{"compound": "V3RhN", "space_group": "Pm-3m, no. 221", "method": "r²SCAN", "mean absorption of a small sphere in water from 400 to 700 nm [μm² per μm³]": 10.7}
{"compound": "LuW3C", "space_group": "P4/mmm", "method": "r²SCAN", "formation energy [eV per atom]": -0.1}
{"compound": "Al2CS", "space_group": "I-42d, no. 122", "method": "r²SCAN", "shear modulus [GPa]": 75, "Young's modulus [GPa]": 186}
{"compound": "RbNa2Bi", "space_group": "Fm-3m, no. 225", "method": "r2SCAN+rVV10", "net magnetic moment [μB per atom]": 0.0}